First-principles data

rhombohedral Si3Ge4 (R-3m) / LDA / computed direct band gap 0.753 eV
CaMg2AsBi (P3m1) / AM05 / computed direct band gap 0.512 eV
trigonal Zn3S2Te (P3m1) / PBEsol0 / computed direct band gap 1.835 eV
CsRbThBaS4 (P2/m), on the lattice of CsRbThPbS4 / HSE06 / computed direct band gap 3.006 eV